r²SCAN+rVV10 predicts that AuInTe$_2$ (Pbcn, #60) has a m$_e$* of 0.43 m_0.

r2SCAN predicts that CaAgScS3 (P21/m) has a m$_e$* of 0.60 m_0.

r²SCAN+U gives MnCr$_3$P$_6$Te$_2$O$_{24}$ (P1, #1) a m$_e$* of 47.00 m_0.

r²SCAN+rVV10 predicts that TaCl$_2$F$_2$ (Immm, #71) has a m$_e$* of 4.10 m_0.

r²SCAN+rVV10 gives C$_7$H$_6$BFO$_2$ (P$\bar{1}$, #2) a m$_e$* of 3.20 m_0.

r2SCAN gives CsCu3TiS4 (P21/m) a m$_e$* of 4.10 m_0.

r2SCAN gives CsNpSbO$_6$ (Imma, #74) a m$_e$* of 1.00 m_0.

r2SCAN gives La2ScVS6 (P21/c) a m$_e$* of 1.00 m_0.

r²SCAN+rVV10 predicts that SeS$_2$ (C2, #5) has a m$_e$* of 1.10 m_0.

r2SCAN gives Pr$_4$O$_3$Br$_4$ (Pmm2, #25) a m$_e$* of 1.10 m_0.

r2SCAN gives KAg$_3$Mg$_4$F$_{12}$ (Im$\bar{3}$, #204) a m$_e$* of 0.55 m_0.

r²SCAN+U+rVV10 predicts that Ag$_2$MnSnCl$_6$ (R$\bar{3}$, #148) has a m$_e$* of 0.78 m_0.

r2SCAN predicts that Li2SnF6 (P-31m) has a m$_e$* of 0.82 m_0.

r2SCAN gives Dy3WO6(BO3) (P63) a m$_e$* of 2.60 m_0.

r2SCAN gives Cs$_2$CaPu$_3$O$_{12}$ (P$\bar{1}$, #2) a m$_e$* of 5.80 m_0.

r²SCAN+U+rVV10 gives K2NaMnBr5 (Cmc21) a m$_e$* of 2.30 m_0.

r²SCAN+rVV10 predicts that RbPuBr$_5$ (C2/c, #15) has a m$_e$* of 13.00 m_0.

r²SCAN+U+rVV10 predicts that humboldtine (FeC$_2$O$_4$·2H$_2$O) has a m$_e$* of 4.00 m_0.

r2SCAN predicts that Ca$_3$LaRhO$_6$ (R$\bar{3}$c, #167) has a m$_e$* of 4.10 m_0.

r²SCAN+rVV10 gives C20H20N2NiO10 (P-1) a m$_e$* of 5.90 m_0.

r²SCAN+rVV10 gives K$_2$LiTbCl$_6$ (P2$_1$/c, #14) a m$_e$* of 7.70 m_0.

r2SCAN predicts that Cs$_3$Tl(SeO$_4$)$_2$ (P$\bar{3}$m1, #164) has a m$_e$* of 0.58 m_0.

r²SCAN+rVV10 gives Ca8As5H (I-4) a m$_e$* of 2.40 m_0.

r2SCAN predicts that BaZnBe$_2$F$_8$ (C2/m, #12) has a m$_e$* of 0.61 m_0.

r2SCAN predicts that Ba2ZnF6 (Cmce) has a m$_e$* of 0.62 m_0.

r²SCAN+rVV10 gives LuCmTe$_3$ (Cmcm, #63) a m$_e$* of 0.55 m_0.

r2SCAN predicts that CaSe$_2$O$_5$ (Pbcn, #60) has a m$_e$* of 1.30 m_0.

r2SCAN gives BiSbTeO$_6$ (P$\bar{3}$1c, #163) a m$_e$* of 0.51 m_0.

r²SCAN+U gives MnIn2TiO6 (R3) a m$_e$* of 0.38 m_0.

r²SCAN+rVV10 gives Cs$_4$K$_2$BiP (P$\bar{6}$m2, #187) a m$_e$* of 0.20 m_0.

r²SCAN+rVV10 predicts that Cd4Te3Se (P-43m) has a m$_e$* of 0.10 m_0.

r²SCAN+rVV10 gives LiSrInAs$_2$ (C2/m, #12) a m$_e$* of 0.12 m_0.